Computed values

Ar at the coincidence interface of Mo(110) with TiN(001), most stable site, one solute atom per 0.84 nm², matched at 12:10 surface cells, rotated by 26.2°, TiN strained by -1.9% and -4.1% | DFT-r2SCAN (remark: an idealized interface, with no sites tried inside the TiN) | distance from the Ar solute to the nearest Mo atom 2.47 Å | distance from the Ar solute to the nearest N atom 2.58 Å | distance from the Ar solute to the nearest Ti atom 3.07 Å | Bader charge of the argon solute -0.20 e | site volume of the Ar solute from Voronoi tessellation 20.1 Å³